| Formula | Symmetry | Method | Density of states within about 0.4 eV of the Fermi level [states/eV per atom] |
|---|---|---|---|
| NiSc | No. 221 | DFT (LDA) | 0.660 |
| Y2ZnIn | No. 139 | LDA (VWN) | 0.705 |
| Zr3Zn2Sn | No. 123 | optB86b-vdW | 0.789 |